[r²SCAN+U] CsFeTiO4 (R32): calculated density = 3.41 g/cm3, E_hull (compound itself excluded from the hull) = 40 meV atom⁻¹
[DFT (PBE)] hexagonal ScRuP (P-62m, No. 189): calculated density = 6.51 g/cm3, E_hull (compound itself excluded from the hull) = -184 meV atom⁻¹, cohesive energy = 5.98 eV per atom, N(E_F) = 0.32 per eV per atom